According to vdW-DF2, Hf(NEtMe)4 adsorbed on Ru(0001), with a quarter layer of O in hcp hollows (2×2) (coverage 0.57 per nm², intact) has a shortest bond from adsorbate Hf to surface O of 2.17 Å.
At the r2SCAN+rVV10 level, Hf(OMe)4 adsorbed on amorphous SiO2 with 4.1 Si-CH3 per nm² (intact molecule, surface coverage 0.69 nm^-2) (remark: one small patch, and a learned potential made the glass) shows a shortest bond from adsorbate Hf to surface O of 2.21 Å, a shortest bond from adsorbate O to surface Si of 1.80 Å, a maximum change in Hf–O bond length upon adsorption of 0.220 Å and a maximum change in C–O bond length upon adsorption of 0.042 Å.